Simulation summary

[DFT (PBEsol)] Li1 O6 Os1 Y2 (space group P21/c, #14): mean bond length between the Y site and its 8 nearest neighbours = 2.410 Å